Computed values

free-standing (001) slab of tetragonal (P42/nmc) HfO2 with 8 cation layers, lattice allowed to relax in the film plane, areas evaluated as cut, nothing adsorbed, axes of the 3.6 × 3.6 × 5.2 Å cell by r2SCAN+rVV10 (remark: not checked against measurements; the film left that phase as it relaxed, and what it became depends on the search; the k-mesh can miss a band edge) → mean ionization potential (IP) of the top and bottom surfaces 8.44 eV, electron affinity averaged over both surfaces 3.79 eV, computed VBM–CBM gap (counting any surface states) 4.65 eV
free-standing Hf0.5Zr0.5O2 slab (parent phase: antipolar orthorhombic Pbca, orientation: (211), cation layers: 3), indices defined for lattice constants 10.0, 5.2, 5.1 Å, hafnium and zirconium occupying alternate planes, nothing adsorbed by one-shot HSE06 on r2SCAN+rVV10 orbitals and geometries (remark: this method missed its lab check; the k-mesh can miss a band edge) → ionization energy from the bulk VBM averaged over both surfaces 8.24 eV
unsupported 6-cation-layer (010) slab cleaved from ferroelectric o-ZrO2 (Pca21), biaxially strained by -1.5%, bare surfaces, polar axis [001] by one-shot HSE06 on r2SCAN+rVV10 orbitals and geometries (remark: this method missed its lab check; the k-mesh can miss a band edge) → ionization energy from the bulk VBM averaged over both surfaces 8.28 eV